Calculated properties

According to ωB97M-V with measured sublimation enthalpies and rev-vdW-DF2's formation energy of the solid, the reaction Cu(acac)2(g) + 4 AlH3(N(CH3)3)(g) → CuAl2(s) + 2 AlH2(acac)(g) + 4 N(CH3)3(g) + 4 H2(g) (acac: acetylacetonate) (remark: this method missed its lab check) has a Δ_rH(298 K) of -3.33 eV.

According to r²SCAN+rVV10, the etch step *AlF2 + HCl(g) → *AlF2-Cl + H (on 1 O) (HCl splitting its H-Cl bond) on amorphous Al2O3 with 7.2 F per nm² (at a site with one Al that starts bonded to F at 1.65, F at 1.72, O at 1.79 and O at 1.82 Å, 1.11 nm² cell) (remark: one patch of a glass that a learned potential made; one site of one small amorphous model; the surface is metastable, as it has a lower form) has a μ_⊥(products adsorbed) − μ_⊥(initial surface) per cell, positive toward the vacuum of -0.16 e Å.